First-principles data

Crystal & Symmetry & Case & experimental value & Method & Remark & Result \\
\hline
GaSiCN & P3m1 & - & - & sX-LDA & - & calculated E$_{g}$ (direct) 3.701 eV \\
HfVSn & I4/mmm, No. 139 & - & - & PET-MAD-S 1.6 (machine-learned potential) & - & enthalpy of formation -0.24 eV per atom \\
Zn3Al & P-6m2 & - & - & MACE-MPA-0 (machine-learned potential) & doubtful: the cell is unstable against strain in DFT & B$_{0}$ 67 GPa \\
SnZnSe$_{2}$ & R3m, No. 160 & at 4 GPa & - & DFT (LDA) & - & volume per atom 23.3 Å3/atom \\
RbHgScF6 & P312 & +2.4% uniaxial strain along [11-20] & - & DFT (r2SCAN) & - & unit-cell edge length a 5.869 Å; theoretical density 4.272 g/cm^3; nearest-neighbor distance averaged over all atoms 2.147 Å; smallest first-neighbour distance of rubidium 2.827 Å; longest Rb–neighbour distance in the first coordination sphere 2.853 Å; mean transverse strain ε$_{trans}$ -1.168 % \\
Sr$_{3}$CuAg$_{2}$As$_{3}$ & R32, No. 155 & - & - & DFT (r2SCAN) & - & unit-cell edge length a 7.617 Å; c-axis lattice parameter 13.10 Å; theoretical density 5.804 g/cm^3; nearest-neighbor distance averaged over all atoms 2.744 Å; smallest first-neighbour distance of arsenic 2.406 Å; longest As–neighbour distance in the first coordination sphere 2.608 Å \\
CsRb$_{2}$MgBr$_{5}$ & Immm, No. 71 & -1.5% biaxial strain in the (100) plane & - & DFT (r2SCAN) & - & unit-cell edge length a 5.327 Å; cell parameter along the b axis 7.822 Å; c-axis lattice parameter 15.78 Å; theoretical density 3.675 g/cm^3; nearest-neighbor distance averaged over all atoms 2.948 Å; smallest first-neighbour distance of cesium 3.861 Å \\
Ge$_{2}$C & I4$_{1}$/amd, No. 141 & - & - & DFT-PBEsol & - & volume per atom 15.1 Å3/atom \\
PbClBr & P4/nmm, No. 129 & - & - & DFT (r2SCAN) & - & calculated bandgap 3.15 eV \\
plumbous oxide & Pnma, No. 62 & - & - & DFT (LDA) & - & softest optical mode frequency at q = 0 (negative if unstable) 17.92 cm-1 \\
ordered In$_{0.2}$Ga$_{0.8}$Sb & R3m, No. 160 & +1.2% biaxial strain in the (0001) plane & - & PBE0 & - & volume per atom 30.6 Å3/atom \\
ordered HgS$_{0.6}$Te$_{0.4}$ & I$\bar{4}$m2, No. 119 & - & - & Stillinger-Weber (force field) & - & G$_{Hill}$ 16.86 GPa; E$_{VRH}$ 45.78 GPa; c$_{11}$ 70.97 GPa; c$_{12}$ 39.07 GPa; c$_{13}$ 47.36 GPa; c$_{33}$ 74.48 GPa \\
Cu2CdSiSeTe3 & Cm & - & - & DFT-PBEsol & without LO-TO splitting & highest optical phonon frequency at Γ 364 cm-1 \\
SrInGaSe$_{4}$ & I222, No. 23 & - & - & DFT (LDA) & doubtful: it includes the strain energy of another functional's geometry & alloy formation enthalpy from the I422 parent compounds SrIn$_{2}$Se$_{4}$ and SrGa$_{2}$Se$_{4}$ 2.425 meV atom⁻¹ \\
Ti$_{2}$NiAl$_{3}$ & P3m1, No. 156 & - & - & DFT (r2SCAN) & without LO-TO splitting & highest optical phonon frequency at Γ 348 cm-1 \\
Pb$_{2}$OFI & Cmme, No. 67 & - & - & hybrid DFT (HSE06) & - & enthalpy of formation -1.46 eV per atom \\
CuSnSeS$_{2}$ & C2/m, No. 12 & on the lattice of PdSnSeS2 & - & r2SCAN+rVV10 & - & softest optical mode frequency at q = 0 (negative if unstable) 29.73 cm-1 \\
half-Heusler TiCoAs & - & at 4 GPa & - & DFT (LDA) & - & volume per atom 13.5 Å3/atom \\
CrCdGaF$_{6}$ & P312, No. 149 & - & - & TASK & - & electron effective mass m* 2.82 m_0 \\
CsVTe3 & C2221 & - & - & DFT (r2SCAN) & - & electronic DOS in a window of about ±0.2 eV centered on the Fermi energy 0.253 states/eV per atom \\
HfZrSe$_{2}$Te$_{2}$ & C2/m, No. 12 & -2.4% biaxial strain in the (100) plane & - & HSE06+D3(BJ) & - & volume per atom 25.2 Å3/atom \\
Ga$_{2}$Al$_{5}$As$_{5}$P$_{2}$ & R3m, No. 160 & - & - & PET-OMat-S (machine-learned potential) & - & G$_{Hill}$ 41.01 GPa; E$_{VRH}$ 102.7 GPa; c$_{11}$ 129.9 GPa; c$_{12}$ 41.70 GPa; c$_{13}$ 33.64 GPa; c$_{33}$ 141.9 GPa \\
SrMg2Si2 & I4/mmm & - & - & DFT (r2SCAN) & - & theoretical density 2.833 g/cm^3; nearest-neighbor distance averaged over all atoms 2.755 Å; unit-cell edge length a 4.495 Å; c-axis lattice parameter 11.16 Å; average distance from the Sr site to its 16 nearest neighbors 3.494 Å \\
Ag$_{3}$SO$_{4}$F & P$\bar{4}$3m, No. 215 & -2% uniaxial strain along [110] & - & SevenNet-l3i5 (machine-learned potential) & without LO-TO splitting & highest optical phonon frequency at Γ 959 cm-1 \\
Zn$_{2}$Cd$_{3}$SSe$_{4}$ & Imm2, No. 44 & +1.5% biaxial strain in the (001) plane, other dimensions held & - & hybrid DFT (HSE06) & - & calculated bandgap 1.75 eV \\
NdRuAsO & P4/nmm, No. 129 & - & - & hybrid DFT (HSE06) & - & calculated bandgap 0.00 eV \\
BeZn3S2Se2 & Amm2 & - & - & r2SCAN+rVV10 & - & electron effective mass m* 0.22 m_0 \\
Ta2W2Ru & I4/mmm & - & - & hybrid DFT (HSE06) & - & electronic DOS in a window of about ±0.2 eV centered on the Fermi energy 0.445 states/eV per atom \\
BeZn$_{3}$S$_{4}$ & P$\bar{4}$3m, No. 215 & - & - & DFT-PBEsol & - & static k value 8.6 \\
RbCsZnO$_{2}$ & I4mm, No. 107 & - & - & SevenNet-l3i5 (machine-learned potential) & - & softest optical mode frequency at q = 0 (negative if unstable) 50.33 cm-1 \\
zinc-blende MgSe & F-43m & - & band gap = 4.0 eV (zincblende) & hybrid DFT (HSE06) & - & calculated E$_{g}$ (direct) 3.647 eV \\
AgSn$_{2}$ & Fm$\bar{3}$m, No. 225 & +1.6% biaxial strain in the (111) plane & - & DFT-PBEsol & - & electronic DOS in a window of about ±0.2 eV centered on the Fermi energy 0.492 states/eV per atom; average v$_{F}$ 10.13 10⁵ m/s; average in-plane stress (tensile positive) -0.003 GPa \\